Computed values

According to B2GP-PLYP-D3(BJ)//ωB97X-D3(BJ), gaseous MgPhCl (name: chloro(phenyl)magnesium) (remark: not checked against measurements) has a vertical ionization energy of 9.13 eV, an adiabatic ionization energy (the cation is rearranged) of 8.33 eV, a vertical electron affinity of 0.13 eV, an adiabatic electron affinity of 0.78 eV and an anion vertical detachment energy of 1.46 eV.

At the LAK on r²SCAN geometries level, AlP (space group F-43m) doped with 7.6×10²⁰ cm⁻³ Sn occupying 3.12% of the Al sublattice (periodically repeated neutral dopants, lattice constants fixed at the undoped r2SCAN values, no SOC) (remark: not checked against measurements) shows a Fermi level above the conduction band edge (undoped host with as many electrons in jellium) of 0.324 eV.

At the DFT-r2SCAN level, a defect pair of a silicon substitutional on hafnium and a niobium substitutional on hafnium in monoclinic hafnium dioxide [P2_1/c, no. 14] (N↑ − N↓ equivalent to 0 μB at q = +1 and 1 μB at q = 0) (remark: this method missed its lab check) shows a transition level above valence band (+1/0) of 3.43 eV and a transition level below conduction band (+1/0) of 1.16 eV.

At the rev-vdW-DF2 with spin-orbit coupling level, a 6-layer stack of BN in Ab Bc Ca Ab Ca Bc stacking (stacking listed bottom to top, anions in uppercase) (remark: not checked against measurements) shows a share of the valence band maximum on layer 6 from the bottom of 0.00 %, a conduction band minimum relative to the vacuum above (at M) of -1.945 eV, a share of the conduction band minimum on layer 1 from the bottom of 2 %, a share of the conduction band minimum on layer 2 from the bottom of 9 %, a share of the conduction band minimum on layer 3 from the bottom of 21 % and a share of the conduction band minimum on layer 4 from the bottom of 50 %.

At the HSE06 ΔSCF on r²SCAN+rVV10 geometries level, an N atom (bonded to 2 C and Si, and to Ge of the surface; one of 2 alike) of intact adsorbed SiH(NMe2)3 on adsorbate-free Ge(100) with buckled Ge-Ge dimers in a p(2×2) arrangement (adsorbed at an areal density of 0.78/nm²) (remark: not checked against measurements) shows a core-level N 1s binding-energy shift (relative to N bonded to 2 C and Si in gaseous SiH(NMe2)3) of 1.33 eV.

According to DFT-HSE06, a vanadium substitutional on gallium in monoclinic gallia (lowest-energy structure taken separately for each charge) (remark: the supercell may bias an open shell's anisotropy; not checked against measurements) has a slope of the formation energy with tensile biaxial strain in the (001) plane (charge 0) of -25 meV/% and a slope of the formation energy with tensile strain under uniaxial stress along [100] (charge 0) of -3 meV/%.

At the DFT-r2SCAN level, H_i near the Si3N4/GaN interfaces (polar faces of GaN) (in a-Si3N4, 5.0 Å from interface 1 with the Ga face (0001) of GaN, relaxed with 1 N bond(s) at charge +1 and 1 Si bond(s) at charge -1) (remark: one site in one model; a metastable level in HSE06; the same calculation in HSE06 missed its lab check) shows a transition level above valence band of GaN (0/-1) of 0.96 eV.

At the DFT-r2SCAN level, a Ga atom (neighbours O at 1.84, 1.89 and 1.91 Å; H at 1.52 Å; nearest metal Ga at 2.68 Å; 1.52 Å from the defect) at an O vacancy holding one H (charge -1; as H on metal; the missing O was bonded to 2 In and 2 Ga; nearest metals In at 1.8 Å, Ga at 2.0 Å, In at 2.1 Å, Ga at 2.5 Å and Ga at 3.7 Å) in amorphous In-Ga oxide (In:Ga = 1:2) (remark: such values missed their lab check; a learned potential made the glass; metals trap two of the electrons, and in HSE06 such forms are almost never as stable as charge +1; the sign means little, as η is near 1) shows a quadrupole coupling C_Q of ⁷¹Ga of 28.0 MHz and a field-gradient asymmetry η of 0.94.